Simulation summary

At the HSE06 on r2SCAN+rVV10 geometries level, Al0.75Sc0.25N in the zinc blende structure with beryllium occupying 8.33% of the cation sites and oxygen 8.33% of the anion sites (stress-free, Al32Sc12Be4N44O4 SQS supercell, one configuration) (remark: not checked against measurements) shows a highest filled level relative to the wurtzite phase's (aligned at the anions) of -0.12 eV and a lowest empty level relative to the wurtzite phase's (aligned at the anions) of -0.84 eV.
According to HSE06 on r2SCAN+rVV10 geometries, layered hexagonal (held flat) AlN with Li on 8.33% of the cation sites and P on 8.33% of the cation sites (stress-free, one quasi-random Al40Li4P4N48 cell) (remark: not checked against measurements) has a highest filled level relative to the wurtzite phase's (aligned at the anions) of 0.07 eV and a lowest empty level relative to the wurtzite phase's (aligned at the anions) of 0.44 eV.
At the HSE06 on r2SCAN+rVV10 geometries level, layered hexagonal (held flat) Zn0.67Mg0.33O with S on 8.33% of the anion sites (stress-free, one quasi-random Zn32Mg16O44S4 cell) (remark: not checked against measurements) shows a highest filled level relative to the wurtzite phase's (aligned at the anions) of 0.22 eV and a lowest empty level relative to the wurtzite phase's (aligned at the anions) of 0.09 eV.
According to HSE06 on r2SCAN+rVV10 geometries, rock salt Zn0.67Mg0.33O with S on 2.08% of the anion sites (stress-free, Zn32Mg16O47S SQS supercell, one configuration) (remark: not checked against measurements) has a highest filled level relative to the wurtzite phase's (aligned at the anions) of 0.51 eV and a lowest empty level relative to the wurtzite phase's (aligned at the anions) of 0.58 eV.